DFT results

Within r2SCAN meta-GGA, cubic Hf3SnO8 (space group P-43m, #215) is found to have a calculated Eg of 4.41 eV.
Within HSE06@PBE, monoclinic aluminum phosphate (AlPO4) (space group P21, #4) (biaxial ε∥ = +1.5%, (010) plane) is found to have a calculated Eg of 7.21 eV. In experiments on unstrained AlPO4 (phase not stated), the optical gap is 8.1 eV.
Within r2SCAN meta-GGA, monoclinic ZnCdV2O7 (space group C2, #5) (ordered C2 structure with 33% unlike-atom pairs) is found to have a calculated Eg of 2.59 eV.
Within DFT (PBE), CdZn3S2Se2 (space group P3m1) (+2.4% uniaxial strain along [1-100], other dimensions held) is found to have a calculated Eg of 0.65 eV.